DFT results

monoclinic Ta10BiSb (C2/m, monoclinic) by r2SCAN meta-GGA -> mean separation ⟨d⟩ between bismuth and its 14 closest neighbors 3.106 Å, mean separation ⟨d⟩ between antimony and its 14 closest neighbors 3.098 Å